{"formula": "Cu2 Hf3 Ir3 Sb3 Sc2 Sn2", "sg": "R3m, rhombohedral", "xc": "hybrid DFT (HSE06)", "computed Eg [eV]": 0.93}
{"formula": "Ag1 Na2 O6 Ta1 Zn2", "sg": "C2/m, monoclinic", "xc": "hybrid DFT (HSE06)", "computed Eg [eV]": 2.80}
{"formula": "Cu1 Li2 N1", "sg": "P-3m1, trigonal", "xc": "hybrid DFT (HSE06)", "computed Eg [eV]": 0.45}
{"formula": "bismuth trioxide", "sg": "Pccn, orthorhombic", "xc": "hybrid DFT (HSE06)", "computed Eg [eV]": 3.19, "experiment": "Bi2O3 (phase not stated): band gap 2.8 eV (n-type electrode)"}
{"formula": "Cl1 P1 Zn2", "sg": "I-42d, tetragonal", "xc": "hybrid DFT (HSE06)", "computed Eg [eV]": 2.85}
{"formula": "B4As3S4", "sg": "P-3", "xc": "hybrid DFT (HSE06)", "computed Eg [eV]": 2.03}
{"formula": "In2 Se3 Th1", "sg": "C2/m, monoclinic", "xc": "r2SCAN+rVV10", "computed Eg [eV]": 1.31}
{"formula": "copper indium selenide", "sg": "Pbam, orthorhombic", "xc": "r2SCAN+rVV10", "computed Eg [eV]": 0.34, "experiment": "CuInSe2 (I-42d): band gap 1.04 eV (298 K)"}
{"formula": "Ca4 Hf1 O6", "sg": "R-3c, rhombohedral", "xc": "DFT (r2SCAN)", "computed Eg [eV]": 4.32}
{"formula": "B2 Ba1 F1 H1 O8 Si2", "sg": "Cm, monoclinic", "xc": "hybrid DFT (HSE06)", "computed Eg [eV]": 7.41}
{"formula": "I3 In1 Zn1", "sg": "P42/nmc, tetragonal", "xc": "r2SCAN+rVV10", "computed Eg [eV]": 2.00}
{"formula": "Au1 H4 O4 Rb1", "sg": "C2/m, monoclinic", "xc": "r2SCAN+rVV10", "computed Eg [eV]": 2.69}
{"formula": "Ga1 Ir1 Te4", "sg": "P2/m, monoclinic", "xc": "hybrid DFT (HSE06)", "computed Eg [eV]": 0.00}
{"formula": "Be1 Mg1 O4 Sn1", "sg": "Pnma, orthorhombic", "xc": "hybrid DFT (HSE06)", "computed Eg [eV]": 4.88}
{"formula": "B2O3", "sg": "I-43d", "xc": "hybrid DFT (HSE06)", "computed Eg [eV]": 7.50, "experiment": "B2O3 (amorphous): optical gap 7.2 eV (UV absorption edge)"}
{"formula": "Po1 S14 Ti6", "sg": "R-3, rhombohedral", "xc": "HSE06+D3", "computed Eg [eV]": 1.22}